compound & case & method & result \\
\hline
first transition state in the aqueous cleavage of the Zn-O bond of Zn(OH)(H2O)2-OGa(OH)2(H2O) (a cluster model of an oxide of In, Ga, Zn or Sn, such as IGZO or ITO) by HF & 3 further explicit waters, etchant at 1 mol/L, a path on which the metal first binds the new group; at this point: Zn-F forms & ωB97M-V/SMD//B3LYP-D4 & Wiberg bond order (WBO) of the zinc–oxygen bond to the leaving group 0.17; IAO charge on the central Zn atom 1.57 e; IAO partial charge of the leaving oxygen atom -0.97 e; Wiberg bond index (WBI) for the incipient Zn–F bond 0.03 \\
second intermediate in the aqueous cleavage of the Zn-O bond of Zn(OH)(H2O)2-OGa(OH)2(H2O) (a cluster model of an oxide of In, Ga, Zn or Sn, such as IGZO or ITO) by oxalic acid & 3 further explicit waters, etchant at 1 mol/L, a path on which the metal first binds the new group; at this point: with the bond whole and a new group other than water on the metal & ωB97M-V/SMD//B3LYP-D4 & Wiberg bond order (WBO) of the zinc–oxygen bond to the leaving group 0.14; IAO charge on the central Zn atom 1.57 e; IAO partial charge of the leaving oxygen atom -0.95 e \\
first transition state in the aqueous cleavage of the Zn-O bond of Zn(OH)(H2O)2-OIn(OH)2(H2O) (a cluster model of an oxide of In, Ga, Zn or Sn, such as IGZO or ITO) by HF & 3 further explicit waters, etchant at 1 mol/L, a path on which the metal first binds the new group; at this point: Zn-F forms & ωB97M-V/SMD//B3LYP-D4 & Wiberg bond order (WBO) of the zinc–oxygen bond to the leaving group 0.17; IAO charge on the central Zn atom 1.57 e; IAO partial charge of the leaving oxygen atom -1.03 e; Wiberg bond index (WBI) for the incipient Zn–F bond 0.03 \\
intermediate in the aqueous cleavage of the Zn-O bond of Zn(OH)(H2O)2-OZn(OH)(H2O)2 (a cluster model of an oxide of In, Ga, Zn or Sn, such as IGZO or ITO) by HF & 3 further explicit waters, etchant at 1 mol/L, a path on which the metal first binds the new group; at this point: with the bond whole and a new group other than water on the metal & ωB97M-V/SMD//B3LYP-D4 & Wiberg bond order (WBO) of the zinc–oxygen bond to the leaving group 0.16; IAO charge on the central Zn atom 1.56 e; IAO partial charge of the leaving oxygen atom -1.10 e; Wiberg bond index (WBI) for the new Zn-F bond 0.19 \\
first intermediate in the aqueous cleavage of the Zn-O bond of Zn(OH)(H2O)2-OGa(OH)2(H2O) (a cluster model of an oxide of In, Ga, Zn or Sn, such as IGZO or ITO) by HF2⁻ & 3 further explicit waters, etchant at 1 mol/L, a path on which the metal first binds the new group; at this point: with the bond whole and a new group other than water on the metal & ωB97M-V/SMD//B3LYP-D4 & Wiberg bond order (WBO) of the zinc–oxygen bond to the leaving group 0.15; IAO charge on the central Zn atom 1.58 e; IAO partial charge of the leaving oxygen atom -0.98 e; Wiberg bond index (WBI) for the new Zn-F bond 0.19 \\
the second intermediate in the aqueous cleavage of the Zn-O bond of Zn(OH)(H2O)2-OZn(OH)(H2O)2 (a cluster model of an oxide of In, Ga, Zn or Sn, such as IGZO or ITO) by oxalic acid & 3 further explicit waters, etchant at 1 mol/L, a path on which the metal first binds the new group; at this point: with the bond whole and a new group other than water on the metal & ωB97M-V/SMD//B3LYP-D4 & Wiberg bond order (WBO) of the zinc–oxygen bond to the leaving group 0.15; IAO charge on the central Zn atom 1.55 e; IAO partial charge of the leaving oxygen atom -1.08 e \\
first transition state in the aqueous cleavage of the Zn-O bond of Zn(OH)(H2O)2-OZn(OH)(H2O)2 (a cluster model of an oxide of In, Ga, Zn or Sn, such as IGZO or ITO) by NH2OH (by its O) & 3 further explicit waters, etchant at 1 mol/L, a path on which the metal first binds the new group; at this point: Zn-O forms & ωB97M-V/SMD//B3LYP-D4 & Wiberg bond order (WBO) of the zinc–oxygen bond to the leaving group 0.17; IAO charge on the central Zn atom 1.54 e; IAO partial charge of the leaving oxygen atom -1.12 e \\
intermediate in the aqueous cleavage of the Zn-O bond of Zn(OH)(H2O)2-OZn(OH)(H2O)2 (a cluster model of an oxide of In, Ga, Zn or Sn, such as IGZO or ITO) by NH3 & 3 further explicit waters, etchant at 1 mol/L, a path on which the metal first binds the new group; at this point: with the bond whole and a new group other than water on the metal & ωB97M-V/SMD//B3LYP-D4 & Wiberg bond order (WBO) of the zinc–oxygen bond to the leaving group 0.15; IAO charge on the central Zn atom 1.53 e; IAO partial charge of the leaving oxygen atom -1.18 e; Wiberg bond index (WBI) for the new Zn-N bond 0.19 \\
intermediate in the aqueous cleavage of the Zn-O bond of Zn(OH)(H2O)2-OGa(OH)2(H2O) (a cluster model of an oxide of In, Ga, Zn or Sn, such as IGZO or ITO) by H2O2 (keeping its O-O bond) & 3 further explicit waters, etchant at 1 mol/L, a path on which the metal first binds the new group; at this point: with the bond whole and a new group other than water on the metal & ωB97M-V/SMD//B3LYP-D4 & Wiberg bond order (WBO) of the zinc–oxygen bond to the leaving group 0.14; IAO charge on the central Zn atom 1.56 e; IAO partial charge of the leaving oxygen atom -0.96 e \\
intermediate in the aqueous cleavage of the Zn-O bond of Zn(OH)(H2O)2-OIn(OH)2(H2O) (a cluster model of an oxide of In, Ga, Zn or Sn, such as IGZO or ITO) by HF with H3O⁺ & 3 further explicit waters, etchant at 1 mol/L, its parts already together, a path on which the metal first binds the new group; at this point: with the bond whole and a new group other than water on the metal & ωB97M-V/SMD//B3LYP-D4 & Wiberg bond order (WBO) of the zinc–oxygen bond to the leaving group 0.16; IAO charge on the central Zn atom 1.59 e; IAO partial charge of the leaving oxygen atom -0.98 e; Wiberg bond index (WBI) for the new Zn-F bond 0.21 \\
intermediate in the aqueous cleavage of the Zn-O bond of Zn(OH)(H2O)2-OZn(OH)(H2O)2 (a cluster model of an oxide of In, Ga, Zn or Sn, such as IGZO or ITO) by H3PO4 & 3 further explicit waters, etchant at 1 mol/L, a path on which the metal first binds the new group; at this point: with the bond whole and a new group other than water on the metal & ωB97M-V/SMD//B3LYP-D4 & Wiberg bond order (WBO) of the zinc–oxygen bond to the leaving group 0.18; IAO charge on the central Zn atom 1.56 e; IAO partial charge of the leaving oxygen atom -1.17 e \\
the intermediate in the aqueous cleavage of the Zn-O bond of Zn(OH)(H2O)2-OZn(OH)(H2O)2 (a cluster model of an oxide of In, Ga, Zn or Sn, such as IGZO or ITO) by NH2OH (by its O) & 3 further explicit waters, etchant at 1 mol/L, a path on which the metal first binds the new group; at this point: with the bond whole and a new group other than water on the metal & ωB97M-V/SMD//B3LYP-D4 & Wiberg bond order (WBO) of the zinc–oxygen bond to the leaving group 0.18; IAO charge on the central Zn atom 1.54 e; IAO partial charge of the leaving oxygen atom -1.17 e \\
first intermediate in the aqueous cleavage of the Zn-O bond of Zn(OH)(H2O)2-OSn(OH)3 (a cluster model of an oxide of In, Ga, Zn or Sn, such as IGZO or ITO) by HF with H3O⁺ & 3 further explicit waters, etchant at 1 mol/L, its parts already together, a path on which the metal first binds the new group; at this point: with the bond whole and a new group other than water on the metal & ωB97M-V/SMD//B3LYP-D4 & Wiberg bond order (WBO) of the zinc–oxygen bond to the leaving group 0.14; IAO charge on the central Zn atom 1.58 e; IAO partial charge of the leaving oxygen atom -0.96 e; Wiberg bond index (WBI) for the new Zn-F bond 0.13 \\
first transition state in the aqueous cleavage of the Zn-O bond of Zn(OH)(H2O)2-OSn(OH)3 (a cluster model of an oxide of In, Ga, Zn or Sn, such as IGZO or ITO) by HF & 3 further explicit waters, etchant at 1 mol/L, a path on which the metal first binds the new group; at this point: Zn-F forms & ωB97M-V/SMD//B3LYP-D4 & Wiberg bond order (WBO) of the zinc–oxygen bond to the leaving group 0.18; IAO charge on the central Zn atom 1.57 e; IAO partial charge of the leaving oxygen atom -1.00 e; Wiberg bond index (WBI) for the incipient Zn–F bond 0.04 \\